Calculated properties

[DFT-r2SCAN] amorphous phase of In-Ga-Zn-O with 2:1:2 cation stoichiometry, In atom (bonded to 6 O at 2.09 to 2.52 Å), quenched structure 4, no defects (remark: such values missed their lab check, which had only other elements; a learned potential made the glass): quadrupole coupling C_Q of ¹¹⁵In = 337 MHz, field-gradient asymmetry η = 0.74
[DFT-r2SCAN] amorphous InGaZnO4 of low density (5.24 g/cm³), In atom (bonded to 5 O at 2.06 to 2.25 Å), defect-free, quenched sample 7 (remark: such values missed their lab check, which had only other elements; a learned potential made the glass): quadrupole coupling C_Q of ¹¹⁵In = 184 MHz, field-gradient asymmetry η = 0.77
[DFT-r2SCAN] a-In-Zn-O (cation ratio In:Zn = 5:1), In atom (bonded to 5 O at 2.11 to 2.17 Å), quenched structure 2, no defects (remark: such values missed their lab check, which had only other elements; a learned potential made the glass): quadrupole coupling C_Q of ¹¹⁵In = -166 MHz, field-gradient asymmetry η = 0.82
[HSE06 on r²SCAN geometries] amorphous phase of In-Ga-Zn-O with 10:1:1 cation stoichiometry, In atom (bonded to 6 O; 3.96 Å from the defect) at an O vacancy holding one H (charge -1; as H on metal; the missing O was bonded to 2 In and 1 Ga; nearest metals Ga at 2.0 Å, In at 2.7 Å, In at 3.0 Å, In at 3.1 Å and In at 3.4 Å) (remark: such values missed their lab check, which had only other elements; a learned potential made the glass; it may ionize in a larger cell; metals trap two of the electrons, and in HSE06 such forms are almost never as stable as charge +1; includes a lasting rearrangement of the glass): quadrupole coupling C_Q of ¹¹⁵In = 162 MHz
[DFT-r2SCAN] a-In-Zn-O (cation ratio In:Zn = 1:1), In atom (bonded to 6 O; 3.48 Å from the defect) at interstitial H (charge -1; as a hydroxyl; nearest metals In at 2.6 Å, In at 2.6 Å, Zn at 2.7 Å, In at 2.7 Å and In at 2.9 Å) (remark: such values missed their lab check, which had only other elements; a learned potential made the glass; it may ionize in a larger cell; metals trap two of the electrons, and in HSE06 such forms are almost never as stable as charge +1): quadrupole coupling C_Q of ¹¹⁵In = 176 MHz, field-gradient asymmetry η = 0.76
[LAK on r²SCAN geometries] a-In-Zn-O (cation ratio In:Zn = 1:3), In atom (bonded to 5 O at 2.12 to 2.24 Å), quenched structure 4, no defects (remark: such values missed their lab check, which had only other elements; a learned potential made the glass; the sign means little, as η is near 1): quadrupole coupling C_Q of ¹¹⁵In = -156 MHz
[DFT-r2SCAN] amorphous phase of In-Ga-Zn-O with 1:2:1 cation stoichiometry, In atom (bonded to 5 O at 2.05 to 2.18 Å), quenched structure 4, no defects (remark: such values missed their lab check, which had only other elements; a learned potential made the glass; the sign means little, as η is near 1): quadrupole coupling C_Q of ¹¹⁵In = -104 MHz, field-gradient asymmetry η = 0.93
[r²SCAN with semicore states] amorphous phase of In-Ga-Zn-O with 4:1:1 cation stoichiometry, In atom (bonded to 5 O at 2.00 to 2.25 Å), quenched structure 3, no defects (remark: such values missed their lab check, which had only other elements; a learned potential made the glass; the sign means little, as η is near 1): quadrupole coupling C_Q of ¹¹⁵In = -155 MHz